DFT results

rhombohedral ordered GaP0.2As0.8 (space group R3m) ((0001) in-plane biaxial strain of +1%) was studied in r2SCAN+D3(BJ), where its calculated minimum direct band gap equals 0.683 eV. Experimentally, unstrained GaP0.2As0.8 (alloy, F-43m) has a band gap of 1.65 eV (300 K, direct, electroreflectance).
Within PBE+D3(BJ), rhombohedral Mg2CaHgO4 (space group R3m) is found to have a V/N of 11.7 Å³/atom.
Within PBE, orthorhombic TiMo (space group Cmmm) (remark: without LO-TO splitting) is found to have a highest-frequency Γ mode without LO–TO splitting of 228 1/cm.
monoclinic TaCrCu6 (space group P21/m) was studied in PBE, where its largest single-site spin moment (m_max) equals 3.210 Bohr magnetons.
Within MACE-MPA-0 (machine-learned potential), rhombohedral ordered Sn0.125Ge0.125Si0.75 (space group R3m) is found to have a V/N of 22.4 Å³/atom.
Within r2SCAN+rVV10, Pt4GeSi3 (space group Pm) (-3.6% biaxial strain in the (100) plane) is found to have a near-Fermi-level density of states (DOS, window half-width ≈ 0.2 eV) of 0.266 states/eV per atom.
rock-salt LiBr (space group Fm-3m) (+3.6% shear strain between [001] and [110]) was studied in PBEsol, where its strain energy equals 1.585 meV/atom and its shear stress equals 0.710 GPa.
trigonal In3GaAl2N6 (space group P3m1) was studied in PET-OMat-S (machine-learned potential), where its Voigt–Reuss–Hill shear modulus equals 71.98 GPa, its aggregate Young's modulus Y (VRH) equals 185.2 GPa, its elastic constant C11 equals 242.7 GPa, its elastic constant C12 equals 93.25 GPa, its elastic constant C13 equals 85.82 GPa and its elastic constant C33 equals 285.8 GPa.